Simulation summary

| Formula | System | Method | Remark | Result |
|---|---|---|---|---|
| the gas-phase oxidative addition Rh(Me-amd)(CO)2 + CH3OH → RhH(Me-amd)(CH3O)(CO)2 | Me-amd: N,N'-dimethylacetamidinate | ωB97X-D3(BJ) | - | ΔS‡(298 K, 1 bar) relative to separated reactants on the singlet surface -168.9 J/(mol K); zero-point energy of the singlet transition state relative to the separated reactants -7.2 kJ mol⁻¹ |
| gas-phase reaction Ni(acac)2 + SiH2I2 → Ni(acac)I + SiH2IOC(CH3)(CHC(CH3)(O)) | acac: acetylacetonate | ωB97X-D3(BJ) | a ground state's spin is unsure | ΔS‡(298 K, 1 bar) from separated reactants on the triplet surface -211.0 J/(mol K); zero-point energy contribution to the activation enthalpy relative to the separated reactants on the triplet pathway 6.6 kJ mol⁻¹ |
| protolysis reaction RhCl3(g) + (CH3)3CNH2(g) → Rh((CH3)3CNH)Cl2(g) + HCl(g) | - | ωB97X-D3(BJ) | a ground state's spin is unsure | ΔS‡(298 K, 1 bar) relative to separated reactants on the singlet surface -185.1 J/(mol K); zero-point energy of the singlet transition state relative to the separated reactants -4.4 kJ mol⁻¹ |
| gas-phase conversion of Al(CH3O)(CH3)2 to Al(CH3O)2(CH3) via protonolysis by CH3OH with release of CH4 | - | ωB97X-D3(BJ) | - | ΔS‡(298 K, 1 bar) relative to separated reactants on the singlet surface -164.8 J/(mol K); zero-point energy of the singlet transition state relative to the separated reactants -4.1 kJ mol⁻¹ |
| gas-phase protolysis of the antimony complex Sb(N(CH3)2)3 by N2H4 to give Sb(N(CH3)2)2(NH2NH) + HN(CH3)2 | - | ωB97X-D3(BJ) | - | ΔS‡(298 K, 1 bar) relative to separated reactants on the singlet surface -180.9 J/(mol K); zero-point energy of the singlet transition state relative to the separated reactants -4.2 kJ mol⁻¹ |
| gas-phase reaction Hf(CH3O)(MeCp)2(CH3) + HOSiH2OSiH2OH → Hf(OSiH2OSiH2OH)(MeCp)2(CH3) + CH3OH | path: proton relay through the neighboring OH; second reactant: a molecular model of a pair of neighbouring silanols; surface modeled: silica | ωB97X-D3(BJ) | - | ΔS‡(298 K, 1 bar) relative to separated reactants on the singlet surface -257.9 J/(mol K); zero-point energy of the singlet transition state relative to the separated reactants 5.4 kJ mol⁻¹ |
| abstraction reaction Cu(dmap)2 + CH3 -> Cu(CH3N(CH3)CH2C(CH3)O)(dmap) + CH4 (gas phase) | dmap: 1-dimethylamino-2-propoxide | ωB97X-D3(BJ) | spin-contaminated | ΔS‡(298 K, 1 bar) relative to separated reactants on the singlet surface -139.8 J/(mol K); zero-point energy of the singlet transition state relative to the separated reactants -2.6 kJ mol⁻¹ |
| gas-phase addition reaction of WOCl4 with H2S giving W(OH)(SH)Cl4 | - | ωB97X-D3(BJ) | - | ΔS‡(298 K, 1 bar) relative to separated reactants on the singlet surface -148.5 J/(mol K); zero-point energy of the singlet transition state relative to the separated reactants 0.8 kJ mol⁻¹ |
| gas-phase conversion of RhF6 to Rh(OOH)F5 via protonolysis by H2O2 with release of HF | - | ωB97X-D3(BJ) | - | entropy of activation at 298 K and 1 bar (doublet pathway, from separated reactants) -122.1 J/(mol K); zero-point energy correction to the activation enthalpy from separated reactants (doublet pathway) -3.7 kJ mol⁻¹ |
| gas-phase abstraction Mo((CH3)3CN)2(N(CH3)2)2 + CH3 → Mo((CH3)3CN)2(CH3NCH2)(N(CH3)2) + CH4 | - | ωB97X-D3(BJ) | - | entropy of activation at 298 K and 1 bar (doublet pathway, from separated reactants) -147.0 J/(mol K); zero-point energy correction to the activation enthalpy from separated reactants (doublet pathway) -1.1 kJ mol⁻¹ |
| gas-phase oxidative addition Ir(EtCp)(CO) + CH4 → IrH(EtCp)(CH3)(CO) | - | ωB97X-D3(BJ) | - | ΔS‡(298 K, 1 bar) from separated reactants on the triplet surface -126.8 J/(mol K); zero-point energy contribution to the activation enthalpy relative to the separated reactants on the triplet pathway -9.7 kJ mol⁻¹ |
| gas-phase silylation Hf(N(CH3)2)3Cp + Si2H6 → Hf(N(CH3)2)2(SiH3)Cp + SiH3N(CH3)2 | - | ωB97X-D3(BJ) | - | ΔS‡(298 K, 1 bar) relative to separated reactants on the singlet surface -236.1 J/(mol K); zero-point energy of the singlet transition state relative to the separated reactants 20.8 kJ mol⁻¹ |
| the gas-phase abstraction Al(CH3CH(CH3)O)(CH3)2 + H → Al(CH3CH(CH2)O)(CH3)2 + H2 | - | ωB97X-D3(BJ) | - | entropy of activation at 298 K and 1 bar (doublet pathway, from separated reactants) -117.5 J/(mol K); zero-point energy correction to the activation enthalpy from separated reactants (doublet pathway) -2.6 kJ mol⁻¹ |
| gas-phase conversion of SiH2I2 to PH2SiH2I via protonolysis by PH3 with release of HI | - | ωB97X-D3(BJ) | - | ΔS‡(298 K, 1 bar) relative to separated reactants on the singlet surface -140.2 J/(mol K); zero-point energy of the singlet transition state relative to the separated reactants -0.8 kJ mol⁻¹ |
| the gas-phase protolysis Cu(iPr-amd) + (CH3)3CNH2 → Cu((CH3)3CNH) + HiPr-amd | HiPr-amd: N,N'-diisopropylacetamidine, iPr-amd: N,N'-diisopropylacetamidinate | ωB97X-D3(BJ) | - | ΔS‡(298 K, 1 bar) relative to separated reactants on the singlet surface -196.2 J/(mol K); zero-point energy of the singlet transition state relative to the separated reactants -4.7 kJ mol⁻¹ |
| gas-phase abstraction Sc(Me-amd)3 + OH → Sc(CH3NC(CH2)NCH3)(Me-amd)2 + H2O | Me-amd: N,N'-dimethylacetamidinate | ωB97X-D3(BJ) | - | entropy of activation at 298 K and 1 bar (doublet pathway, from separated reactants) -167.7 J/(mol K); zero-point energy correction to the activation enthalpy from separated reactants (doublet pathway) -0.2 kJ mol⁻¹ |
| GaH2F + SiH4 → GaH3 + SiH3F (gas-phase ligand exchange) | - | ωB97X-D3(BJ) | - | ΔS‡(298 K, 1 bar) relative to separated reactants on the singlet surface -136.7 J/(mol K); zero-point energy of the singlet transition state relative to the separated reactants 9.3 kJ mol⁻¹ |
| protolysis reaction SnCl4(g) + CH3C(O)OH(g) → Sn(CH3C(O)O)Cl3(g) + HCl(g) | - | ωB97X-D3(BJ) | - | ΔS‡(298 K, 1 bar) relative to separated reactants on the singlet surface -161.0 J/(mol K); zero-point energy of the singlet transition state relative to the separated reactants -7.1 kJ mol⁻¹ |
| gas-phase conversion of AlH(CH3)2 to AlH(CH3CH2O)(CH3) via protonolysis by CH3CH2OH with release of CH4 | - | ωB97X-D3(BJ) | - | ΔS‡(298 K, 1 bar) relative to separated reactants on the singlet surface -175.5 J/(mol K); zero-point energy of the singlet transition state relative to the separated reactants -1.4 kJ mol⁻¹ |
| gas-phase reaction Be(OMe)2 → BeH(OMe) + HCHO | - | PBE0-D3(BJ) | not checked against measurements; the saddle lies below the separated products | Δ‡S (one step, 298 K, 1 bar) -25 J/(mol K) |
| gas-phase conversion of NbH2F3 to NbH3F2 via protonolysis by H2 with release of HF | - | ωB97X-D3(BJ) | - | ΔS‡(298 K, 1 bar) relative to separated reactants on the singlet surface -115.9 J/(mol K); zero-point energy of the singlet transition state relative to the separated reactants 11.5 kJ mol⁻¹ |
| WH2Cl3 + SiH4 → WH3Cl2 + SiH3Cl (gas-phase ligand exchange) | - | ωB97X-D3(BJ) | a structure keeps a stray imaginary mode | entropy of activation at 298 K and 1 bar (doublet pathway, from separated reactants) -163.9 J/(mol K); zero-point energy correction to the activation enthalpy from separated reactants (doublet pathway) 11.5 kJ mol⁻¹ |
| gas-phase conversion of SiH2I2 to SiH2IOOH via protonolysis by H2O2 with release of HI | - | ωB97X-D3(BJ) | - | ΔS‡(298 K, 1 bar) relative to separated reactants on the singlet surface -163.9 J/(mol K); zero-point energy of the singlet transition state relative to the separated reactants -3.8 kJ mol⁻¹ |
| gas-phase reaction CoCp(CO) + Si(OOH)(OSiH3)3 → CoH(OOSi(OSiH3)3)Cp(CO) | second reactant: a molecular model of a hydroperoxide; surface modeled: silica | ωB97X-D3(BJ) | - | ΔS‡(298 K, 1 bar) from separated reactants on the triplet surface -209.1 J/(mol K); zero-point energy contribution to the activation enthalpy relative to the separated reactants on the triplet pathway -11.3 kJ mol⁻¹ |